Computed values

r²SCAN+D3(BJ) predicts that the (10-10) surface of Mg3PtGa3Ge2 in P-62m (17.5 Å film) has a specific surface energy of 1.07 J/m^2. PBEsol gives a (110)-oriented surface of PtPd₈As₂ in C2/m (7.7 Å film) a specific surface energy of 1.57 J/m^2. r²SCAN+SOC predicts that a (112̄0)-oriented surface of La₂PtPd in R3̄m (4.2 Å film) (remark: doubtful: it includes the strain energy of another functional's geometry) has a specific surface energy of 0.97 J/m^2. HSE06 predicts that a (010)-oriented surface of Hf₂ZrCoCu₂Al₃ in Amm2 (16.7 Å film) (remark: doubtful: it includes the strain energy of another functional's geometry) has a specific surface energy of 2.05 J/m^2.